PtSnSb [P2/m] | r²SCAN | platinum 5d density of states at the Fermi energy per eV per platinum atom 0.14 | tin 5s density of states at the Fermi energy per eV per tin atom 0.039 | tin 5p density of states at the Fermi energy per eV per tin atom 0.72 | antimony 5s density of states at the Fermi energy per eV per antimony atom 0.035 | antimony 5p density of states at the Fermi energy per eV per antimony atom 0.35